DFT results

Crystal  Case  Theory  Remark  Result
Si(111) surface with all other sites capped by H  band of the Si-H stretch of SiH bonded to three Si (3 modes per cell) at the reacting site after the step SiH2Cl2(g) → SiHCl2* + H* (at two neighbouring top atoms (bare Si and bare Si)), in-plane cell area of 1.2 nm²  PBEsol  the product may have lower forms  mean length of the stretching bonds 1.506 Å
alpha-cristobalite SiO₂ (101) surface carrying 4.9 × 10¹⁴ single silanols/cm²  band of the N-C stretch of CH2 bonded to C and N (mixed with the rock of CH3 bonded to C; the lower in wavenumber of 2 such; one mode per cell) at the reacting site after the step O-H* + Hf(NEtMe)4 → O-Hf(NEtMe)3* + HNEtMe, in-plane cell area of 1.6 nm²  r²SCAN+rVV10  the product may have lower forms  mean length of the stretching bonds 1.479 Å; Cartesian force constant between the bond's two atoms (along the bond) 16.2 eV/Å²; share of the named motion in the band 25 %
Ge(100)-(2×1):H with one H bonded to each Ge of every dimer  band of the symmetric Mo-O stretch of O bonded to Mo (one mode per cell) at the reacting site after the step Ge-H* + MoO2Cl2 → Ge-MoO2Cl* + HCl, in-plane cell area of 1.3 nm²  r²SCAN+rVV10  the product may have lower forms  mean length of the stretching bonds 1.685 Å; Cartesian force constant between the bond's two atoms (along the bond) 49.3 eV/Å²
hydroxylated m-HfO₂(1̄11) (2.3 terminal OH and 2.3 μ-OH per nm²)  band of the O-H stretch of hydrogen-bonded OH bonded to two Hf (the 2nd highest in wavenumber of 3 such; one mode per cell) at the reacting site after the step (O)2HfCl2* + H2O → (O)2HfCl(OH)* + HCl (earlier: HfCl4 binds at O-H and loses Cl as HCl, then the grafted group loses Cl as HCl to another O-H), in-plane cell area of 1.3 nm²  rev-vdW-DF2  the product may have lower forms  mean length of the stretching bonds 1.010 Å